Relaxed structures from a DFT study of CH3CH2O adsorbed on Mo(110) precovered with 1.1 PhMe per nm²

They can include metastable forms and reference structures, such as a clean host or a free molecule. Learned potentials proposed many of the starting structures, and made any amorphous part.

A slab (C16H21Mo100O), relaxed in rev-vdW-DF2 with the first 50 atoms held:
138
Lattice="13.6343 0 0 -4.5448 12.8545 0 0 0 25" pbc="T T F"
Mo 0 0 6
Mo 2.727 0 6
Mo 5.454 0 6
Mo 8.181 0 6
Mo 10.907 0 6
Mo -0.909 2.571 6
Mo 1.818 2.571 6
Mo 4.545 2.571 6
Mo 7.272 2.571 6
Mo 9.998 2.571 6
Mo -1.818 5.142 6
Mo 0.909 5.142 6
Mo 3.636 5.142 6
Mo 6.363 5.142 6
Mo 9.089 5.142 6
Mo -2.727 7.713 6
Mo 0 7.713 6
Mo 2.727 7.713 6
Mo 5.454 7.713 6
Mo 8.181 7.713 6
Mo -3.636 10.284 6
Mo -0.909 10.284 6
Mo 1.818 10.284 6
Mo 4.545 10.284 6
Mo 7.272 10.284 6
Mo 0.909 1.286 8.226
Mo 3.636 1.286 8.226
Mo 6.363 1.286 8.226
Mo 9.089 1.286 8.226
Mo 11.816 1.286 8.226
Mo 0 3.856 8.226
Mo 2.727 3.856 8.226
Mo 5.454 3.856 8.226
Mo 8.181 3.856 8.226
Mo 10.907 3.856 8.226
Mo -0.909 6.427 8.226
Mo 1.818 6.427 8.226
Mo 4.545 6.427 8.226
Mo 7.272 6.427 8.226
Mo 9.999 6.427 8.226
Mo -1.818 8.998 8.226
Mo 0.909 8.998 8.226
Mo 3.636 8.998 8.226
Mo 6.363 8.998 8.226
Mo 9.089 8.998 8.226
Mo -2.727 11.569 8.226
Mo 0 11.569 8.226
Mo 2.727 11.569 8.226
Mo 5.454 11.569 8.226
Mo 8.181 11.569 8.226
Mo 0.002 0 10.433
Mo 8.17 0.001 10.448
Mo 1.818 2.579 10.436
Mo 0.925 5.142 10.449
Mo 9.109 5.147 10.436
Mo 3.635 5.156 10.437
Mo -0.006 7.711 10.448
Mo 5.447 7.702 10.442
Mo 7.273 10.278 10.438
Mo 0.914 12.838 10.432
Mo 2.721 0.002 10.476
Mo 10.917 -0.001 10.47
Mo -0.901 2.551 10.456
Mo 4.545 2.574 10.481
Mo 7.271 2.571 10.471
Mo 9.993 2.583 10.454
Mo -1.793 5.129 10.46
Mo 6.374 5.133 10.481
Mo 2.719 7.718 10.469
Mo 8.161 7.709 10.455
Mo 10.888 7.725 10.459
Mo -3.641 10.303 10.457
Mo -0.903 10.277 10.451
Mo 1.819 10.283 10.453
Mo 4.552 10.277 10.468
Mo 3.678 1.226 12.593
Mo 9.162 1.232 12.6
Mo 6.401 1.285 12.648
Mo 11.804 1.316 12.591
Mo 5.404 3.913 12.606
Mo 10.849 3.866 12.588
Mo -0.921 6.443 12.58
Mo 1.792 6.44 12.585
Mo 4.545 6.429 12.571
Mo 7.301 6.426 12.572
Mo 10 6.395 12.582
Mo -1.784 8.982 12.588
Mo 0.91 9.011 12.606
Mo 3.622 9.001 12.587
Mo -2.691 11.527 12.579
Mo 0.022 11.575 12.604
Mo 2.719 11.594 12.604
Mo 5.417 11.6 12.613
Mo 0.91 1.307 12.664
Mo 8.197 3.812 12.659
Mo -0.022 3.88 12.749
Mo 2.713 3.855 12.684
Mo 6.374 9.005 12.686
Mo 9.119 8.968 12.739
Mo 8.193 11.545 12.66
O 6.682 2.978 14.053
C 2.451 2.041 14.611
C 6.628 10.78 14.621
C 1.146 1.431 14.843
C -0.007 2.296 14.789
C 1.459 4.303 14.829
C 7.637 8.529 14.835
C 9.088 10.544 14.796
C 7.932 11.4 14.843
H 3.322 1.396 14.872
C 2.63 3.469 14.859
C 0.1 3.756 14.918
C 8.991 9.085 14.917
C 6.463 9.354 14.871
H 5.752 11.413 14.891
H 12.668 1.876 15.127
H -3.588 10.97 15.13
H 1.57 5.337 15.184
H 7.534 7.491 15.18
H 1.079 0.46 15.337
H 5.549 8.981 15.337
H 7.992 12.373 15.336
H 3.532 3.831 15.358
C 6.635 2.94 15.504
H 11.705 4.126 15.586
H -0.881 5.56 15.614
H 9.992 7.283 15.593
H -2.606 8.725 15.576
H 7.437 2.256 15.828
H 5.664 2.496 15.784
C -0.903 4.473 15.793
H 7.783 4.749 15.801
H 6.016 5.002 15.751
C 10.005 8.369 15.782
C 6.811 4.322 16.096
H -0.686 4.294 16.864
H 9.79 8.537 16.856
H 6.773 4.261 17.195

A slab (C16H21Mo100O), relaxed in rev-vdW-DF2 with the first 50 atoms held:
138
Lattice="13.6343 0 0 -4.5448 12.8545 0 0 0 25" pbc="T T F"
Mo 0 0 6
Mo 2.727 0 6
Mo 5.454 0 6
Mo 8.181 0 6
Mo 10.907 0 6
Mo -0.909 2.571 6
Mo 1.818 2.571 6
Mo 4.545 2.571 6
Mo 7.272 2.571 6
Mo 9.998 2.571 6
Mo -1.818 5.142 6
Mo 0.909 5.142 6
Mo 3.636 5.142 6
Mo 6.363 5.142 6
Mo 9.089 5.142 6
Mo -2.727 7.713 6
Mo 0 7.713 6
Mo 2.727 7.713 6
Mo 5.454 7.713 6
Mo 8.181 7.713 6
Mo -3.636 10.284 6
Mo -0.909 10.284 6
Mo 1.818 10.284 6
Mo 4.545 10.284 6
Mo 7.272 10.284 6
Mo 0.909 1.286 8.226
Mo 3.636 1.286 8.226
Mo 6.363 1.286 8.226
Mo 9.089 1.286 8.226
Mo 11.816 1.286 8.226
Mo 0 3.856 8.226
Mo 2.727 3.856 8.226
Mo 5.454 3.856 8.226
Mo 8.181 3.856 8.226
Mo 10.907 3.856 8.226
Mo -0.909 6.427 8.226
Mo 1.818 6.427 8.226
Mo 4.545 6.427 8.226
Mo 7.272 6.427 8.226
Mo 9.999 6.427 8.226
Mo -1.818 8.998 8.226
Mo 0.909 8.998 8.226
Mo 3.636 8.998 8.226
Mo 6.363 8.998 8.226
Mo 9.089 8.998 8.226
Mo -2.727 11.569 8.226
Mo 0 11.569 8.226
Mo 2.727 11.569 8.226
Mo 5.454 11.569 8.226
Mo 8.181 11.569 8.226
Mo -0.906 2.573 10.446
Mo 4.549 2.567 10.438
Mo 0.909 5.128 10.423
Mo -2.729 7.719 10.437
Mo -0.906 10.298 10.448
Mo 4.563 10.291 10.429
Mo 6.361 12.852 10.441
Mo -0.004 0.009 10.46
Mo 8.163 0.008 10.469
Mo 1.829 2.565 10.466
Mo 7.267 2.591 10.458
Mo 10.007 2.568 10.459
Mo 3.637 5.132 10.469
Mo 9.085 5.128 10.456
Mo -1.822 5.15 10.465
Mo 6.371 5.153 10.45
Mo -0.002 7.717 10.476
Mo 2.724 7.708 10.463
Mo 5.447 7.719 10.46
Mo 8.189 7.692 10.456
Mo -3.618 10.285 10.455
Mo 1.826 10.271 10.469
Mo 7.292 10.271 10.468
Mo -1.829 12.844 10.457
Mo 0.889 12.852 10.451
Mo 0.883 1.302 12.588
Mo 9.133 1.253 12.583
Mo 11.811 1.278 12.617
Mo 8.211 3.831 12.579
Mo 10.928 3.825 12.587
Mo 0.002 3.856 12.6
Mo 2.676 3.919 12.613
Mo -0.87 6.375 12.591
Mo 1.853 6.426 12.647
Mo 4.622 6.398 12.58
Mo 7.268 6.441 12.587
Mo 0.866 9.043 12.609
Mo 6.301 9.02 12.585
Mo -2.759 11.585 12.578
Mo 0.036 11.559 12.583
Mo 2.769 11.555 12.572
Mo 5.446 11.553 12.61
Mo 8.141 11.594 12.58
Mo 3.643 1.286 12.672
Mo 6.387 1.265 12.749
Mo 5.458 3.829 12.687
Mo 10.001 6.44 12.679
Mo -1.827 8.997 12.677
Mo 3.654 8.974 12.656
Mo 9.063 9.016 12.749
O 2.151 8.126 14.053
C 3.882 3.048 14.622
C -2.08 7.207 14.621
C 4.887 0.789 14.8
C 3.709 1.617 14.849
C 6.338 2.804 14.832
C 9.096 7.45 14.806
C -3.087 9.466 14.811
C 6.241 1.345 14.923
H 3.001 3.676 14.887
C 5.183 3.659 14.871
H -1.205 6.57 14.885
C 10.254 6.595 14.861
C -1.908 8.639 14.854
C 9.193 8.91 14.919
H 8.142 7.019 15.143
H 0.235 12.602 15.139
H 7.291 3.233 15.172
H -2.982 10.504 15.157
H 2.801 1.245 15.327
H 5.25 4.641 15.343
H 10.186 5.613 15.332
H -1.01 9.011 15.352
C 2.085 8.169 15.5
H 8.266 0.978 15.61
H 7.164 9.278 15.592
H 8.204 10.716 15.603
H 2.694 12.386 15.569
C 7.241 0.612 15.788
H 3.15 6.312 15.796
H 1.102 7.761 15.794
H 4.19 7.768 15.79
H 2.135 9.232 15.794
C 8.19 9.63 15.792
C 3.215 7.366 16.11
H 7.004 0.751 16.861
H 8.413 9.46 16.863
H 3.158 7.41 17.208

A slab (C16H21Mo100O), relaxed in rev-vdW-DF2 with the first 50 atoms held:
138
Lattice="13.6343 0 0 -4.5448 12.8545 0 0 0 25" pbc="T T F"
Mo 0 0 6
Mo 2.727 0 6
Mo 5.454 0 6
Mo 8.181 0 6
Mo 10.907 0 6
Mo -0.909 2.571 6
Mo 1.818 2.571 6
Mo 4.545 2.571 6
Mo 7.272 2.571 6
Mo 9.998 2.571 6
Mo -1.818 5.142 6
Mo 0.909 5.142 6
Mo 3.636 5.142 6
Mo 6.363 5.142 6
Mo 9.089 5.142 6
Mo -2.727 7.713 6
Mo 0 7.713 6
Mo 2.727 7.713 6
Mo 5.454 7.713 6
Mo 8.181 7.713 6
Mo -3.636 10.284 6
Mo -0.909 10.284 6
Mo 1.818 10.284 6
Mo 4.545 10.284 6
Mo 7.272 10.284 6
Mo 0.909 1.286 8.226
Mo 3.636 1.286 8.226
Mo 6.363 1.286 8.226
Mo 9.089 1.286 8.226
Mo 11.816 1.286 8.226
Mo 0 3.856 8.226
Mo 2.727 3.856 8.226
Mo 5.454 3.856 8.226
Mo 8.181 3.856 8.226
Mo 10.907 3.856 8.226
Mo -0.909 6.427 8.226
Mo 1.818 6.427 8.226
Mo 4.545 6.427 8.226
Mo 7.272 6.427 8.226
Mo 9.999 6.427 8.226
Mo -1.818 8.998 8.226
Mo 0.909 8.998 8.226
Mo 3.636 8.998 8.226
Mo 6.363 8.998 8.226
Mo 9.089 8.998 8.226
Mo -2.727 11.569 8.226
Mo 0 11.569 8.226
Mo 2.727 11.569 8.226
Mo 5.454 11.569 8.226
Mo 8.181 11.569 8.226
Mo 7.274 2.566 10.437
Mo 0.914 5.125 10.432
Mo 3.626 5.144 10.449
Mo 9.092 5.142 10.433
Mo -2.726 7.72 10.436
Mo -3.62 10.284 10.449
Mo -0.909 10.297 10.438
Mo 4.564 10.29 10.435
Mo 0.903 12.843 10.443
Mo 9.083 12.853 10.448
Mo 2.72 0.005 10.47
Mo 10.888 0.013 10.459
Mo -0.903 2.564 10.451
Mo 1.82 2.57 10.453
Mo 4.552 2.564 10.468
Mo 9.994 2.591 10.457
Mo 6.372 5.141 10.47
Mo 11.811 5.143 10.476
Mo -0.001 7.715 10.48
Mo 2.725 7.712 10.47
Mo 5.448 7.724 10.454
Mo 8.188 7.692 10.456
Mo 1.829 10.275 10.482
Mo 7.295 10.27 10.46
Mo 3.617 12.851 10.454
Mo 0.911 1.298 12.606
Mo 3.623 1.289 12.587
Mo 11.851 1.27 12.588
Mo 10.944 3.814 12.579
Mo 0.021 3.861 12.604
Mo 2.719 3.881 12.604
Mo 5.417 3.886 12.613
Mo -0.867 6.368 12.594
Mo 1.854 6.423 12.647
Mo 4.617 6.374 12.601
Mo 7.26 6.458 12.59
Mo 0.86 9.049 12.605
Mo 6.305 9.008 12.587
Mo 5.455 11.538 12.583
Mo -2.752 11.582 12.585
Mo 0.001 11.57 12.573
Mo 2.756 11.569 12.578
Mo 8.168 11.585 12.579
Mo 6.375 1.291 12.684
Mo 9.12 1.256 12.738
Mo 8.192 3.833 12.659
Mo 9.999 6.448 12.663
Mo -1.832 8.995 12.683
Mo 3.651 8.962 12.656
Mo 9.067 9.021 12.748
O 2.14 8.128 14.049
C 6.628 3.069 14.62
C -2.092 7.187 14.61
C 7.637 0.817 14.833
C 9.088 2.832 14.796
C 7.931 3.688 14.843
C 10.238 6.575 14.843
C 9.085 7.438 14.789
C -3.087 9.448 14.827
C 8.991 1.373 14.916
C 6.463 1.641 14.868
H 5.752 3.701 14.889
H -1.22 6.544 14.872
C -1.915 8.615 14.859
C 9.189 8.898 14.917
H 10.046 3.257 15.131
H 8.126 7.017 15.128
H -2.977 10.481 15.182
H 2.989 12.633 15.177
H 5.549 1.269 15.335
H 7.992 4.662 15.334
H 10.173 5.604 15.338
H -1.013 8.979 15.356
C 2.063 8.175 15.497
H 11.028 1.013 15.571
H 7.158 9.267 15.584
H 8.206 10.702 15.614
H 5.447 12.425 15.59
C 10.006 0.657 15.779
H 3.189 6.353 15.806
H 1.089 7.74 15.783
H 4.177 7.843 15.815
H 2.078 9.24 15.784
C 8.185 9.614 15.792
C 3.211 7.409 16.119
H 9.793 0.825 16.853
H 8.401 9.434 16.863
H 3.137 7.451 17.217

A slab (C16H21Mo100O), relaxed in rev-vdW-DF2 with the first 50 atoms held:
138
Lattice="13.6343 0 0 -4.5448 12.8545 0 0 0 25" pbc="T T F"
Mo 0 0 6
Mo 2.727 0 6
Mo 5.454 0 6
Mo 8.181 0 6
Mo 10.907 0 6
Mo -0.909 2.571 6
Mo 1.818 2.571 6
Mo 4.545 2.571 6
Mo 7.272 2.571 6
Mo 9.998 2.571 6
Mo -1.818 5.142 6
Mo 0.909 5.142 6
Mo 3.636 5.142 6
Mo 6.363 5.142 6
Mo 9.089 5.142 6
Mo -2.727 7.713 6
Mo 0 7.713 6
Mo 2.727 7.713 6
Mo 5.454 7.713 6
Mo 8.181 7.713 6
Mo -3.636 10.284 6
Mo -0.909 10.284 6
Mo 1.818 10.284 6
Mo 4.545 10.284 6
Mo 7.272 10.284 6
Mo 0.909 1.286 8.226
Mo 3.636 1.286 8.226
Mo 6.363 1.286 8.226
Mo 9.089 1.286 8.226
Mo 11.816 1.286 8.226
Mo 0 3.856 8.226
Mo 2.727 3.856 8.226
Mo 5.454 3.856 8.226
Mo 8.181 3.856 8.226
Mo 10.907 3.856 8.226
Mo -0.909 6.427 8.226
Mo 1.818 6.427 8.226
Mo 4.545 6.427 8.226
Mo 7.272 6.427 8.226
Mo 9.999 6.427 8.226
Mo -1.818 8.998 8.226
Mo 0.909 8.998 8.226
Mo 3.636 8.998 8.226
Mo 6.363 8.998 8.226
Mo 9.089 8.998 8.226
Mo -2.727 11.569 8.226
Mo 0 11.569 8.226
Mo 2.727 11.569 8.226
Mo 5.454 11.569 8.226
Mo 8.181 11.569 8.226
Mo 13.629 0.006 10.442
Mo 4.536 2.566 10.444
Mo 9.99 2.558 10.429
Mo 3.644 5.129 10.449
Mo 6.359 5.146 10.439
Mo -0.013 7.732 10.432
Mo 8.181 7.724 10.443
Mo 10.908 7.703 10.447
Mo -0.906 10.277 10.441
Mo 5.466 0.008 10.45
Mo 10.908 0 10.456
Mo -0.911 2.58 10.469
Mo 1.819 2.576 10.45
Mo 7.263 2.575 10.47
Mo -1.814 5.143 10.472
Mo 0.903 5.148 10.462
Mo 9.085 5.138 10.471
Mo 2.72 7.713 10.476
Mo 5.467 7.707 10.452
Mo -3.633 10.281 10.469
Mo 1.807 10.299 10.453
Mo 4.541 10.278 10.452
Mo 7.262 10.284 10.463
Mo 3.639 12.845 10.463
Mo -1.812 12.852 10.468
Mo 0.898 1.294 12.606
Mo 3.63 1.304 12.564
Mo 6.372 1.278 12.572
Mo 9.108 1.289 12.597
Mo 11.817 1.272 12.589
Mo 0.059 3.809 12.634
Mo 8.266 3.813 12.61
Mo 2.704 3.88 12.599
Mo 10.894 3.873 12.647
Mo -0.94 6.408 12.621
Mo 1.813 6.426 12.557
Mo 9.934 6.489 12.566
Mo 3.645 9.013 12.568
Mo 6.34 9.014 12.591
Mo 9.07 9.014 12.579
Mo -2.782 11.619 12.607
Mo 2.745 11.553 12.599
Mo 5.457 11.585 12.605
Mo 8.184 11.57 12.607
Mo 5.46 3.869 12.679
Mo 7.239 6.423 12.681
Mo -1.791 8.978 12.678
Mo -0.006 11.56 12.67
Mo 4.525 6.437 12.759
Mo 0.915 8.983 12.763
O -1.243 4.718 14.059
C 7.041 4.601 14.574
C -1.573 10.864 14.609
H 7.928 3.968 14.828
C 4.601 4.814 14.83
C 0.883 10.619 14.816
C 5.754 3.943 14.854
C 7.221 6.026 14.869
C 4.728 6.261 14.942
C 6.053 6.846 14.912
C -0.578 8.61 14.874
C 0.775 9.161 14.942
C -1.752 9.434 14.856
H -2.451 11.503 14.864
C -0.273 11.472 14.857
H 3.65 4.385 15.174
H 1.837 11.051 15.152
H 6.495 1.961 15.34
H 8.148 6.377 15.329
H -0.684 7.588 15.252
H 6.152 7.88 15.261
H -2.67 9.083 15.333
H -0.205 12.464 15.306
H 3.925 6.819 15.426
C -1.204 4.653 15.504
H 4.74 2.188 15.604
H 1.756 7.364 15.643
H 2.805 8.806 15.605
C 5.724 2.679 15.677
H -1.109 3.59 15.782
H 10.287 4.699 15.781
H -0.293 5.183 15.83
H 11.057 6.311 15.761
C 1.782 8.453 15.818
C 11.177 5.267 16.096
H 5.92 2.899 16.745
H 1.571 8.637 16.89
H 11.231 5.255 17.195
